First-principles data

| Formula | System | Method | Remark | Result |
|---|---|---|---|---|
| P42/nmc-phase HfO2 whose cation sites are 3.12% Al and whose anion sites are 1.56% F | fully relaxed, single Hf31AlO63F SQS | r2SCAN+rVV10 | the tetragonal cell is distorted, and is tetragonal only on average; the atoms moved further after the cell was relaxed, which leaves some stress | average Born effective charge of Al 3.20 e; average Born effective charge of Hf 5.19 e; average Born effective charge of O -2.58 e; average Born effective charge of F -1.47 e |
| wz-Al0.75Sc0.25N with a cation-site In concentration of 8.33% | fully relaxed, single Al32Sc12In4N48 SQS | r2SCAN+rVV10 | - | average Born dynamical charge of Al transverse to the c axis 2.62 e; average cc component of the Born effective charge tensor of Al 2.73 e; average Born dynamical charge of In transverse to the c axis 2.68 e; average cc component of the Born effective charge tensor of In 2.88 e; average Born dynamical charge of Sc transverse to the c axis 2.99 e; average cc component of the Born effective charge tensor of Sc 3.25 e |
| wurtzite AlN:O with 6.25% anion-site substitution and 2.08% of cation sites vacant for charge compensation | (0001) film under +2% biaxial epitaxial strain, Al47N45O3 cell | r2SCAN+rVV10 | - | average Born dynamical charge of Al transverse to the c axis 2.54 e; average cc component of the Born effective charge tensor of Al 2.71 e; average Born dynamical charge of N transverse to the c axis -2.52 e; average cc component of the Born effective charge tensor of N -2.65 e; average Born dynamical charge of O transverse to the c axis -2.01 e; average cc component of the Born effective charge tensor of O -2.57 e |
| wurtzite Al0.75Sc0.25N:O with 6.25% anion-site substitution and 2.08% of cation sites vacant for charge compensation | (0001) growth plane, +2% biaxial strain, disorder represented by a single quasi-random Al35Sc12N45O3 supercell | r2SCAN+rVV10 | - | average Born dynamical charge of Al transverse to the c axis 2.61 e; average cc component of the Born effective charge tensor of Al 2.75 e; average Born dynamical charge of Sc transverse to the c axis 2.98 e; average cc component of the Born effective charge tensor of Sc 3.33 e; average Born dynamical charge of N transverse to the c axis -2.69 e; average cc component of the Born effective charge tensor of N -2.83 e |
| P21/c monoclinic phase of Hf0.5Zr0.5O2 with Al dopants at 6.25% of cation sites and charge-neutralizing O vacancies at 1.56% of sites | Hf15Zr15Al2O63 SQS supercell, one configuration, matched to the polar phase's (001) plane at -2% biaxial strain, own lowest-energy orientation | r2SCAN+rVV10 | - | average Born effective charge of Al 3.37 e; average Born effective charge of Hf 5.13 e; average Born effective charge of Zr 5.23 e; average Born effective charge of O -2.57 e |
| wurtzite AlN with 4.17% Ca and 4.17% Ti on the cation sublattice | fully relaxed, single Al44Ca2Ti2N48 SQS | r2SCAN+rVV10 | - | average Born dynamical charge of Al transverse to the c axis 2.56 e; average cc component of the Born effective charge tensor of Al 2.72 e; average Born dynamical charge of Ca transverse to the c axis 2.17 e; average cc component of the Born effective charge tensor of Ca 2.22 e; average Born dynamical charge of Ti transverse to the c axis 3.22 e; average cc component of the Born effective charge tensor of Ti 3.74 e |
| m-HfO2 (space group P21/c) with substitutional Al at 6.25% of cation sites and F at 3.12% of anion sites | fully relaxed, single Hf30Al2O62F2 SQS | r2SCAN+rVV10 | - | average Born effective charge of Al 3.40 e; average Born effective charge of Hf 5.09 e; average Born effective charge of O -2.53 e; average Born effective charge of F -1.49 e |
| polar orthorhombic (Pca2_1) ZrO2, Al on 6.25% of cation sites, Si on 3.12% of cation sites, compensating O vacancies on 1.56% of O sites | fully relaxed, single Zr29Al2SiO63 SQS | r2SCAN+rVV10 | the polar phase is strongly distorted | average Born effective charge of Al 3.34 e; average Born effective charge of Zr 5.31 e; average Born effective charge of Si 4.44 e; average Born effective charge of O -2.62 e |